compound	space group	system	method	remark	result
Ga₇P₄Sb₃	Cm	Cm order with 33% unlike pairs	GGA-PBEsol	doubtful: it includes the strain energy of another functional's geometry	E − E(Cm order, 52% unlike pairs) 1.357 meV per atom
Ge₅Sn	P6̄2m	-	MACE-MPA-0 (machine-learned potential)	without LO-TO splitting	ω_max(Γ) 256 cm⁻¹